First-principles data

chlorine transfer from adsorbed SiClF2 to the Si-terminated HfSi(210) surface (b < c < a setting) to form adsorbed SiF2; rev-vdW-DF2 (remark: this method missed its lab check); reaction barrier measured from the adsorbed reactant 0.08 eV
SiH2I2* dissociation to SiH2I* + I* on the (111) face of Si-terminated C54 TiSi2 carrying 5.9 I per nm², slab area 1.36 × 10⁻¹⁴ cm² per cell; r2SCAN+rVV10//rev-vdW-DF2 (remark: the same calculation in rev-vdW-DF2 missed its lab check on clean surfaces' barriers; the layer has a lower arrangement that the search missed; the surface itself rearranges); reaction barrier measured from the adsorbed reactant 1.51 eV; energy of the activated complex relative to the reactant in the gas phase 1.01 eV
Ru(acac)2(CO)2* → Ru(CH3C(O)CHC(CH2)O)(acac)(CO)2* + H* step on Ru(0001) with 5.0 CH3 per 100 Å² preadsorbed, 1.59 nm² cell, acac: acetylacetonate; optB88-vdW//rev-vdW-DF2 (remark: the same calculation in rev-vdW-DF2 missed its lab check on clean surfaces' barriers); reaction barrier measured from the adsorbed reactant 0.30 eV; ΔΔE_TS (covered − clean, each vs. gas phase) 1.07 eV
the reaction H2O* → OH* + H* on Rh(111) precovered with 3.0 CH2CHCH2 per nm², 1.01 nm² cell; optB88-vdW//rev-vdW-DF2 (remark: the same calculation in rev-vdW-DF2 missed its lab check on clean surfaces' barriers); reaction barrier measured from the adsorbed reactant 0.76 eV; reverse activation barrier from the separately adsorbed products 0.80 eV; energy of the activated complex relative to the reactant in the gas phase 0.38 eV